Calculated properties

1. Ca3SiO (I41/a): r²SCAN+rVV10 density ρ 2.21 g/cm^3, formation energy with respect to competing phases 223 meV atom⁻¹, atomisation energy per atom 4.31 eV atom⁻¹
2. Ba21OSe6S8F12 (P-31m, trigonal): r2SCAN net spin moment 0.0 μB per atom
3. ThRu2P2 (Pnma, orthorhombic), (001) surface: r2SCAN surface formation energy 1.6 J/m²
4. Mg12Zn3RhTe16 (I-43m, cubic): r²SCAN+rVV10 largest local moment 1.62 Bohr magnetons, μ_0M_s 0.00 T, lowest energy among non-FM spin configurations, referenced to FM -3 meV per magnetic atom
5. Ti2GeSi3 (Amm2): r2SCAN formation energy with respect to competing phases 37 meV atom⁻¹, atomisation energy per atom 5.03 eV atom⁻¹, DOS(EF) 0.21 per eV per atom
6. Be19SiS19 (P3, trigonal), (10-11) surface: r2SCAN (remark: may be polar) surface formation energy 0.8 J/m²
7. Mg5Rh2Pd (Immm): LDA net spin moment 0.0 μB per atom
8. Lu2PtGe6 (C2/m, monoclinic), (11-1) surface: r2SCAN surface formation energy 1.1 J/m²
9. Th3Te (Pbcm, orthorhombic): r2SCAN shear modulus of elasticity 23 GPa, Young modulus 60 GPa
10. PtGe2Te2I2Cl2 (P-3m1), Cu on Ge's site: the study of a defect (r²SCAN+rVV10, against HSE06's band edges) defect formation energy at mid-gap under the most favorable growth conditions -0.99 eV
11. MnFe3N4 (P4mm): r2SCAN density ρ 6.32 g/cm^3, atomisation energy per atom 4.62 eV atom⁻¹, DOS(EF) 0.49 per eV per atom
12. LiCaYMg3N4 (P3m1): HSE06 theoretical smallest direct band-gap energy Eg,dir 3.59 eV
13. κ-Hf9Os4B: r2SCAN theoretical VBM–CBM gap 0.0 eV
14. SrNb2Se4 (Pmmn, orthorhombic): HSE06 theoretical VBM–CBM gap 1.1 eV
15. NbSbO5 (P21/c, monoclinic): r2SCAN density ρ 5.88 g/cm^3, formation energy with respect to competing phases -26 meV atom⁻¹, atomisation energy per atom 5.46 eV atom⁻¹
16. Cr2HfO8 (Cmcm, orthorhombic): r²SCAN+rVV10 net spin moment 0.0 μB per atom
17. GaCr2RhO6 (Pna21, orthorhombic): HSE06 average volume per atom 10 Å³ per atom
18. CaNiPt4 (P-6m2, hexagonal): r2SCAN bulk modulus B 172 GPa
19. H2SiCO (Pnma): HSE06 theoretical smallest direct band-gap energy Eg,dir 6.09 eV
20. chalcopyrite silver aluminum selenide, point defect Be_Al: r²SCAN, against HSE06's band edges min(ET − EV, EC − ET) for the deepest defect level 0.40 eV, acceptor transition level relative to the valence band maximum 0.40 eV
21. Sc2ON2H2 (P-3m1, trigonal): vdW-DF-cx density ρ 3.10 g/cm^3, formation energy with respect to competing phases 176 meV atom⁻¹
22. CuZn2GaTe4 (Pc, monoclinic), point defect H_i: the study of a defect (r²SCAN, against HSE06's band edges) defect formation energy at mid-gap under the most favorable growth conditions 1.84 eV
23. Sc4TaC4 (R-3m, rhombohedral): r2SCAN formation enthalpy -0.7 eV atom⁻¹
24. Zr5Al13Ge2 (I4/m): r2SCAN net spin moment 0.0 μB per atom
25. BaSrAlTaO6 (P63/mmc, hexagonal): r2SCAN average volume per atom 13 Å³ per atom
26. AgMg3Pd(PO4)3 (C2/c, monoclinic), start: HSE06: G0W0 from HSE06 (with r²SCAN's spin-orbit coupling added) minimum direct G0W0 band gap with spin-orbit coupling (HSE06 starting point) 4.63 eV, minimum direct gap minus fundamental gap (G0W0 on HSE06, with spin-orbit coupling) 0.01 eV
27. Li15CuNb2O15 (C2/m, monoclinic): r2SCAN average volume per atom 9 Å³ per atom
28. corundum-type Mg4Ta2O9: G0W0 with spin-orbit coupling theoretical VBM–CBM gap 6.9 eV
29. orthorhombic samarium manganite: r²SCAN+U density ρ 7.12 g/cm^3, formation energy with respect to competing phases -56 meV atom⁻¹
30. Ti2Co2SnTe (P-4m2, tetragonal): r²SCAN+rVV10 shear modulus of elasticity 82 GPa, Young modulus 210 GPa
31. Sc2Zr3MoN6 (C2/m, monoclinic): PBEsol average volume per atom 11 Å³ per atom
32. BiRh2Te3 (P21, monoclinic): r2SCAN formation enthalpy -0.4 eV atom⁻¹